* h-BN, silicon–vacancy defect pair (Si(B)–Va(N)), at the measured lattice, charge -2, atom: B with 2 N at 1.43 to 1.48 Å and 1 Si at 1.94 Å, 1.9 Å from the defect: DFT-r2SCAN ground-state Bader charge of B 0.80 e, B Bader charge variation ΔQ with respect to the perfect lattice -1.42 e
* B-for-Ru substitution in amorphous Ru37Ta37N26, site average: DFT-r2SCAN (remark: a learned potential made the glass) QTAIM charge of B -0.16 e, Bader region volume of the B atom 9.1 Å3, magnetic moment per B atom 0 Bohr magnetons, nearest-neighbour distance from B 1.86 angstrom
* Ta2C (P-3m1), boron in an interstitial position, B at its preferred site, with 6 Ta and 2 C in its coordination shell: DFT-r2SCAN q_Bader(B) -1.72 e, QTAIM atomic basin volume of B 11.2 Å3
* B on Ti's site in amorphous Ti38B25N37, mean over sites: DFT-r2SCAN (remark: a learned potential made the glass) QTAIM charge of B 1.58 e, Bader region volume of the B atom 4.5 Å3, magnetic moment per B atom 0 Bohr magnetons, nearest-neighbour distance from B 1.47 angstrom